First-principles data

Ca3PN (space group R-3) was studied in optB88-vdW, where its ρ_calc equals 2.43 g/cm³.
Pb7Rh (space group R-3, #148) was studied in r2SCAN meta-GGA, where its ρ_calc equals 11.09 g/cm³, its decomposition energy ΔEd (compound minus competing phases) equals 65 meV per atom, its cohesive energy of the solid equals 3.14 eV/atom and its DOS at the Fermi level equals 0.52 per eV per atom.
Within r2SCAN meta-GGA, MnTc2Si (space group Fm-3m, #225) is found to have a ρ_calc of 8.96 g/cm³, a decomposition energy ΔEd (compound minus competing phases) of -100 meV per atom, a cohesive energy of the solid of 5.53 eV/atom and a DOS at the Fermi level of 0.47 per eV per atom.
Within r2SCAN meta-GGA, Rh2BaGe2 (space group I4/mmm, #139) is found to have a ρ_calc of 7.58 g/cm³, a cohesive energy of the solid of 4.96 eV/atom and a DOS at the Fermi level of 0.22 per eV per atom.
Within r2SCAN+rVV10, ZrK2S2F2 (space group C2/m, #12) is found to have a ρ_calc of 3.05 g/cm³, a decomposition energy ΔEd (compound minus competing phases) of -40 meV per atom and a cohesive energy of the solid of 4.89 eV/atom.
TaCsTe3 (space group P6_3/mmc, #194) was studied in optB86b-vdW, where its ρ_calc equals 6.59 g/cm³, its decomposition energy ΔEd (compound minus competing phases) equals -2 meV per atom and its DOS at the Fermi level equals 0.43 per eV per atom.
InZrN2 (space group R-3m) was studied in DFT (PBE), where its ρ_calc equals 7.07 g/cm³, its decomposition energy ΔEd (compound minus competing phases) equals 372 meV per atom, its cohesive energy of the solid equals 5.29 eV/atom and its DOS at the Fermi level equals 0.43 per eV per atom.
ZnCa2H6 (space group Fm-3m, #225) was studied in r2SCAN meta-GGA, where its ρ_calc equals 2.80 g/cm³ and its cohesive energy of the solid equals 2.56 eV/atom.
Within r2SCAN meta-GGA, Lu3Si5 (space group P-62m, #189) is found to have a ρ_calc of 7.64 g/cm³, a decomposition energy ΔEd (compound minus competing phases) of 3 meV per atom, a cohesive energy of the solid of 5.18 eV/atom and a DOS at the Fermi level of 0.33 per eV per atom.
Experimentally, InZr2N (P63/mmc) has a density of 7.53 g/cm³ (hexagonal, X-ray density). Within r2SCAN meta-GGA, InZr2N MAX phase is found to have a ρ_calc of 7.40 g/cm³, a cohesive energy of the solid of 5.87 eV/atom and a DOS at the Fermi level of 0.404 per eV per atom.
Ti4Zr6Sb7 (space group P-31m, #162) was studied in r2SCAN meta-GGA, where its ρ_calc equals 7.39 g/cm³, its decomposition energy ΔEd (compound minus competing phases) equals 26 meV per atom, its cohesive energy of the solid equals 4.88 eV/atom and its DOS at the Fermi level equals 0.65 per eV per atom.
Within r2SCAN meta-GGA, Y3Sr2As3 (space group I4/mmm, #139) is found to have a ρ_calc of 4.29 g/cm³ and a cohesive energy of the solid of 4.38 eV/atom.